Simulation summary

Compound & Symmetry & System & Method & Remark & Result \\
\hline
anatase TiO2 & I41/amd & N_O, total spin moment of 1 μB in the +6 charge state and 0 μB in the +5 charge state, with a metastable structure in the +5 charge state & r²SCAN & it has rearranged away from the named sites; one charge is never the lowest (negative U); an unsure charge correction; the host also self-traps holes; from an extrapolated curve; such barriers missed their lab check, and real ones can be far lower & classical capture barrier from the configuration-coordinate curves (hole capture at charge +5) 0.06 eV; Marcus capture barrier (hole capture at charge +5) 0.07 eV \\
4H-SiC & P63mc & Cl on C's site next to Ti on Si's site, 4H polytype, charge +1, spin 1, on the quasi-cubic site of C and the quasi-cubic site of Si, about Cs symmetry, nucleus: Ti with 4 C at 1.96 to 2.38 Å, 1 Cl at 2.41 Å and 1 Si at 2.63 Å, part of the defect and with the most spin & r²SCAN on HSE06 geometries & the ground state is unsure & net spin on the atom (in its Voronoi cell) 0.698 electrons \\